Simulation summary

reaction Co(EtCp)2* → Co(EtCp)* + (EtCp)* on Si-terminated CoSi2(111) precovered with 2.7 N(CH3)2 per nm², 1.49 nm² cell by rev-vdW-DF2 → length of the breaking Co-C bond in the transition state 2.42 angstrom, absolute value of the transition-state imaginary frequency, frozen slab 67 cm-1, net charge on the adsorbate at the saddle point (Bader partitioning) -0.49 e, ZPE difference between transition state and initial state -0.06 eV